Os substituting for W in free-standing monolayer 2H-WS₂ by r²SCAN+rVV10 (remark: such values missed their lab check) → (+2/+1) charge transition level above the VBM -0.08 eV, (+2/+1) charge transition level below the CBM 2.06 eV, (+2/+1) charge transition level relative to the vacuum level -6.04 eV, (+1/0) charge transition level above the VBM 0.78 eV, (+1/0) charge transition level below the CBM 1.19 eV, (+1/0) charge transition level relative to the vacuum level -5.17 eV
beta-Si₃N₄, arsenic at the silicon position (AsSi), charge 0, spin 1/2, about Cs symmetry, nucleus: Si with 4 N at 1.73 Å, 3.13 Å from the atom with the most spin by PBEsol on HSE06 geometries (remark: this charge is never the stable one) → net unpaired spin inside the atomic Voronoi polyhedron 0.009 electrons
Ir (Fm-3m), [100] tensile test under a steady hydrostatic tensile preload of 2 GPa, otherwise free to deform, stress and strain zeroed after preloading by DFT (r2SCAN) → true tensile stress at 1% strain 4.79 GPa, true tensile stress at 2.5% strain 11.8 GPa, true tensile stress at 5% strain 22.4 GPa, true tensile stress at 7.5% strain 31.2 GPa, true tensile stress at 10% strain 38.5 GPa
perovskite BaTiO₃ supercell of 8 formula units with 2 Ti replaced by Y and 1 O removed, space group P1, fully optimized lattice, most stable atomic arrangement found by DD-PBE0 on r²SCAN+rVV10 geometries (remark: not checked against measurements) → computed energy gap 4.55 eV
O6 Pb2 Ti1 Zr1 (R3m), ruthenium at the titanium position (RuTi) by hybrid DFT (HSE06) (remark: less sure for a partly filled d or f shell; a charge may not be stable; the host's gap is unsure) → (+3/+2) charge transition level above the VBM 0.02 eV, (+3/+2) charge transition level below the CBM 3.91 eV, (+2/+1) charge transition level above the VBM 0.13 eV, (+2/+1) charge transition level below the CBM 3.80 eV
polar orthorhombic (Pca21) Hf0.5Zr0.5O2 with S on 6.25% of the anion sites, zero pressure, one Hf₁₆Zr₁₆O₆₀S₄ SQS by r²SCAN+rVV10 → average effective coordination number of S 3.9, mean bond length around S 2.553 Å
non-crystalline InGaZnO₄, O atom (bonded to 1 In and 2 Ga; to 2 In and 2 Ga without the defect; 2.00 Å from the defect) at an O vacancy holding one H (charge +1; as H on metal; the missing O was bonded to 1 In, 1 Ga and 1 Zn; nearest metals In at 1.9 Å, Ga at 2.3 Å, Zn at 2.4 Å, In at 2.8 Å and In at 3.4 Å) by DFT (r2SCAN) (remark: such values missed their lab check; a learned potential made the glass) → C_Q (e²qQ/h) of ¹⁷O 5.08 MHz, EFG asymmetry parameter η 0.33
amorphous oxide with a metal composition of In:Ga:Zn = 5:1:6, O atom (neighbours Zn at 2.02 Å (which has 4 O), Zn at 2.03 Å (4 O), In at 2.21 Å (6 O), In at 2.31 Å (5 O); 3.19 Å from the defect) at an O vacancy (charge +1; the missing O was bonded to 2 In and 2 Zn; nearest metals In at 2.0 Å, Zn at 2.0 Å, In at 2.5 Å, Zn at 2.7 Å and Zn at 3.1 Å) by DFT (r2SCAN) (remark: not checked against measurements; a learned potential made the glass; it may ionize in a larger cell; this form is never the stable one in HSE06) → A_iso(¹⁷O) -56.3 MHz, ¹⁷O HFC tensor principal value of least magnitude -50.6 MHz, ¹⁷O HFC tensor principal value of intermediate magnitude -50.6 MHz, ¹⁷O hyperfine principal value (largest in magnitude) -67.7 MHz
the aqueous conversion of [Cu(C3H10N2)(H2O)]⁺ (distorted trigonal planar, singlet, ligand bound by 2 amine N) to [Cu(C3H10N2)(H2O)2]⁺ (tetrahedral, singlet, ligand bound by 2 amine N), balanced by liquid water; ligand, in any protonation state: 1,3-diaminopropane by r²SCAN-D4/SMD//B3LYP-D4 with no outer waters (remark: not checked against measurements) → ΔG⦵ at 25 °C 5.6 kJ mol⁻¹
asymmetric Σ3 (110)/(114)[1-10] tilt grain boundary in CsCl-type RuAl by DFT (r2SCAN) (remark: not checked against measurements) → grain boundary energy 1.485 J/m², excess volume per area, ΔV/A 0.33 Å
bare monoclinic HfO2(-111), C atom (bonded to H and 2 C) of intact adsorbed hexafluoroacetylacetone (enol), coverage 0.76 per nm² by HSE06 ΔSCF on r²SCAN+rVV10 geometries (remark: its lab check passed, but had no case like this; at best metastable, as a reacted form is lower) → binding energy Eb of the carbon 1s level with respect to the vacuum level of the surface without adsorbates (calibrated to one measured line) 289.77 eV
CH₂NCH₂ on Hf/N-terminated HfN(100) by rev-vdW-DF2 (remark: this method missed its lab check; the program warned about an electronic state) → ΔE_form with CH₄, NH₃ and H₂ gases as the energy reference 1.82 eV
CuI + I⁺ + 2e⁻ channel in the electron ionization of gas-phase CuI₂ by CCSD(T)//ωB97X-D3(BJ) (remark: not checked against measurements) → thermochemical threshold at 0 K 11.75 eV
isolated neutral Cr–La atom pair, lab energies for Cr on stationary La, classical scattering off the repulsive wall of the lowest electronic state found by scalar-relativistic r²SCAN (remark: not checked against measurements) → Sn at 137 eV 227 eV Å², Sn at 412 eV 439 eV Å², Sn at 1374 eV 806 eV Å², Sn at 4123 eV 1280 eV Å²
Al3 Zr1 (I4/mmm), randomly located aluminum vacancy defects (V_Al), D023 phase, concentration of 8% on the Al sublattice, or 5.8 per 100 total lattice sites, no thermal vibrations, isotropic average by r²SCAN + Kubo-Greenwood on PBEsol geometries (remark: not checked against measurements) → ρ_res 126 μΩ·cm, residual resistivity per unit defect concentration 22 μΩ cm per % of sites
amorphous oxide with a metal composition of In:Ga:Zn = 3:1:1, O atom (bonded to 2 In, 1 Ga and 1 Zn; 2.48 Å from the defect) at interstitial H (charge -1; as H on metal; nearest metals In at 1.8 Å, Zn at 1.9 Å, Ga at 2.7 Å, In at 2.9 Å and In at 3.3 Å) by HSE06 on r²SCAN geometries (remark: such values missed their lab check; a learned potential made the glass; usually not the lowest form at this charge) → C_Q (e²qQ/h) of ¹⁷O -3.60 MHz